DFT results

* C (Fd-3m), sessile Lomer edge dislocation, Burgers vector 1/2⟨110⟩, line along ⟨110⟩, glide plane (001), core structure: 5/7 ring, dipole array with cores 12 Å apart: HSE06 on r²SCAN geometries (remark: not checked against measurements; the crystal between the cell's cores is strongly sheared) line energy of the dislocation, sum of core energy and elastic strain energy 3.447 eV/Å